Cu (#225), Al_Cu + N_i defect complex, 108-site supercell
functional: r²SCAN
remark: not checked against measurements; only an order of magnitude, with no vibrational entropy
equilibrium log₁₀[c<sub>pair</sub>/(c<sub>1</sub> c<sub>2</sub>)] in dilute solution at 100 °C (c<sub>1</sub> and c<sub>2</sub> for unpaired atoms, all concentrations per host atom): 5.9
equilibrium log₁₀[c<sub>pair</sub>/(c<sub>1</sub> c<sub>2</sub>)] in dilute solution at 400 °C (c<sub>1</sub> and c<sub>2</sub> for unpaired atoms, all concentrations per host atom): 3.6

Al (#225), Mn_Al + H_i defect complex, 108-site supercell
functional: PBEsol on rescaled r²SCAN geometries
remark: not checked against measurements; takes r2SCAN's k-mesh correction, which is too large for this functional; the functionals find different magnetic states; may not be converged with the k-mesh; only an order of magnitude, with no vibrational entropy
equilibrium log₁₀[c<sub>pair</sub>/(c<sub>1</sub> c<sub>2</sub>)] in dilute solution at 100 °C (c<sub>1</sub> and c<sub>2</sub> for unpaired atoms, all concentrations per host atom): 3.6
equilibrium log₁₀[c<sub>pair</sub>/(c<sub>1</sub> c<sub>2</sub>)] in dilute solution at 400 °C (c<sub>1</sub> and c<sub>2</sub> for unpaired atoms, all concentrations per host atom): 2.3